At the HSE06 hybrid DFT level, SrNdCuSe₂S (#63) (remark: 4f levels left out) shows a theoretical least direct gap of 2.18 eV.

At the r²SCAN+rVV10 level, As4Te3 (R-3m) shows a bulk modulus of 40 GPa.

At the r2SCAN meta-GGA level, YAu₇Al₅ (#44) shows a formation energy of -0.52 eV per atom.

According to r2SCAN meta-GGA, WRh₆Sn (#123) has a plasma frequency of 4.38 eV, a rms Fermi velocity of 4.38 ×10⁵ m/s, a resistivity times mean free path of 12.2 ×10⁻¹⁶ Ω m², a lowest plasma frequency of 3.87 eV, a highest plasma frequency of 4.61 eV and a resistivity times mean free path along best axis of 11.0 ×10⁻¹⁶ Ω m².